DFT results

compound; space group; functional; volume [Å³ per atom]
BaMgIn2; Fm-3m; r2SCAN; 29.9
Sr7CaP4; R3m; PET-MAD-S 1.6 (machine-learned potential); 40.9